Simulation summary

According to PBEsol, NbSi2 (space group P6_222, No. 180) (C40-type, [0001] tensile loading, transverse and shear stresses relaxed) (remark: past the first instability in r2SCAN) has a true stress σ at a tensile strain of 17.5% of 36.8 GPa, a true stress σ at a tensile strain of 20% of 36.9 GPa and a true stress σ at a tensile strain of 22.5% of 35.7 GPa. According to RPBE, RuSi (space group Pm-3m, No. 221) (constant hydrostatic P = 8 GPa, tension ∥ [111], other σij relaxed, σ and ε referenced to the state under P alone) (remark: past the first instability in r2SCAN) has a true stress σ at a tensile strain of 25% of 22.3 GPa, a true stress σ at a tensile strain of 27.5% of 22.4 GPa, a true stress σ at a tensile strain of 30% of 22.4 GPa, a true stress σ at a tensile strain of 32.5% of 22.2 GPa, a true stress σ at a tensile strain of 35% of 22.2 GPa and a true stress σ at a tensile strain of 37.5% of 22.0 GPa. According to PBEsol, Co (space group P6_3/mmc, No. 194) (one-dimensional strain normal to (11-20), laterally clamped) (remark: past the first instability in PBEsol) has a true stress σ at a tensile strain of 12% of 26.2 GPa, a true stress σ at a tensile strain of 15% of 28.0 GPa, a true stress σ at a tensile strain of 18% of 29.3 GPa, a true stress σ at a tensile strain of 21% of 30.4 GPa, a true stress σ at a tensile strain of 24% of 31.3 GPa and a true stress σ at a tensile strain of 27% of 32.0 GPa. At the r2SCAN level, Ru (space group Fm-3m, No. 225) (constant hydrostatic P = 4 GPa, tension ∥ [111], other σij relaxed, σ and ε referenced to the state under P alone) (remark: past the first instability in r2SCAN) shows a true stress σ at a tensile strain of 20% of 55.4 GPa, a true stress σ at a tensile strain of 22.5% of 54.6 GPa and a true stress σ at a tensile strain of 25% of 53.0 GPa. At the PBEsol level, ZrB2 (space group P6/mmm, No. 191) (structure type AlB2, tensile axis ∥ [0001], other σij = 0) shows a true stress σ at a tensile strain of 1% of 3.94 GPa, a true stress σ at a tensile strain of 2.5% of 9.60 GPa, a true stress σ at a tensile strain of 5% of 18.3 GPa, a true stress σ at a tensile strain of 7.5% of 26.0 GPa, a true stress σ at a tensile strain of 10% of 32.7 GPa and a true stress σ at a tensile strain of 12.5% of 38.3 GPa. According to PBEsol, Ti2N (space group P4_2/mnm, No. 136) (anti-rutile-type structure, in tension along [001], other stresses relaxed) has a true stress σ at a tensile strain of 30% of 42.5 GPa, a true stress σ at a tensile strain of 32.5% of 42.2 GPa, a true stress σ at a tensile strain of 35% of 41.8 GPa and a true stress σ at a tensile strain of 37.5% of 41.4 GPa. According to PBEsol, an ordered alloy formed by replacing 1 out of every 16 Ge atoms with Si in Ge (space group Fd-3m, No. 227) (cell formula Ge15Si, SG R3m, charge 0, tensile axis [111], other σij = 0) has a true stress σ at a tensile strain of 1% of 1.36 GPa, a true stress σ at a tensile strain of 2.5% of 3.31 GPa, a true stress σ at a tensile strain of 5% of 6.18 GPa, a true stress σ at a tensile strain of 7.5% of 8.73 GPa, a true stress σ at a tensile strain of 10% of 11.0 GPa and a true stress σ at a tensile strain of 12.5% of 12.7 GPa. According to PBEsol, SnO2 (space group P42/mnm) (rutile-type structure, in tension along [001], other stresses relaxed) (remark: past the first instability in r2SCAN) has a true stress σ at a tensile strain of 22.5% of 32.4 GPa, a true stress σ at a tensile strain of 25% of 33.1 GPa, a true stress σ at a tensile strain of 27.5% of 33.4 GPa, a true stress σ at a tensile strain of 30% of 33.4 GPa, a true stress σ at a tensile strain of 32.5% of 33.3 GPa and a true stress σ at a tensile strain of 35% of 32.8 GPa.